With r2SCAN+U+rVV10, we obtain for TlFe(CO3)(SeO3) (P31c) a compression modulus of 51 GPa.
With DFT (r2SCAN), we obtain for cubic LaPtSb (F-43m) a compression modulus of 92 GPa.
Calculations on trigonal ScBeAlC2 (P3m1) with DFT (r2SCAN) yield a compression modulus of 183 GPa.
Calculations on tetragonal DyNi2P2 (I4/mmm) with DFT (r2SCAN) yield a compression modulus of 160 GPa.
Calculations on cubic Nb4Os4SnSb3 (P-43m) with DFT (r2SCAN) yield a compression modulus of 193 GPa.
Calculations on Ca4Y2WO8F4 (P-1) with r2SCAN+rVV10 yield a compression modulus of 120 GPa.
Calculations on hexagonal La2ZnGeO2 (P6_3/mmc) with DFT (r2SCAN) yield a compression modulus of 91 GPa.
With r2SCAN+rVV10, we obtain for monoclinic Bi3SbSe6 (P2_1/m) a compression modulus of 31 GPa.
With r2SCAN+rVV10, we obtain for RhAgHgSn (F-43m) a compression modulus of 126 GPa.
Calculations on rhombohedral ScGaO3 (R3c) with DFT (r2SCAN) yield a compression modulus of 194 GPa.
With DFT (r2SCAN), we obtain for orthorhombic CoB (cobalt monoboride) (Pnma) a compression modulus of 326 GPa.
Calculations on O3-NaScO2 (R-3m) with r2SCAN+rVV10 yield a compression modulus of 118 GPa.